First-principles data

| compound | space group | theory | remark | result |
|---|---|---|---|---|
| Zr7Ba2O16 | P-31c | r2SCAN | - | net magnetic moment μ 0.00 μ_B/atom |
| Al3SbTe2Se | Pc | r2SCAN+rVV10 | - | volume 30.0 Å^3/atom |
| Ni3Nb7O20 | Cmmm | r2SCAN | the magnetic order is undecided | largest atomic magnetic moment 1.61 Bohr magnetons; μ0M 0.17 T; absolute DOS spin polarization at EF 95 %; FM stabilisation energy against the most favourable competing order 2 meV per magnetic atom |
| SnAs7 | R-3m | r2SCAN+rVV10 | - | net magnetic moment μ 0.00 μ_B/atom |
| (001) NiBF5 surface | Pnma | r2SCAN+U+rVV10 | - | ionization potential 9.28 eV |
| (321) Sn3Mg5P6Te2 surface | I-43m | r2SCAN+rVV10 | perhaps lowered by a distortion | surface energy γ 0.92 J/m² |
| ordered Sb2Se2.25S0.75 | P-1 | HSE06+D3 | - | net magnetic moment μ 0.00 μ_B/atom |
| BiHf2 | I4/mmm | r2SCAN | - | shear modulus μ 60 GPa; Young's modulus (Y) 152 GPa |